With a fit to the RPA's screening (on r2SCAN's bands), we obtain for ZrTiO4 (P21212) an inverse screening length of 1.44 Å⁻¹.
With r2SCAN+rVV10, we obtain for the (101) surface of Cs3ReO4 (I-42m) (remark: may be polar) a surface formation energy of 0.5 J m-2.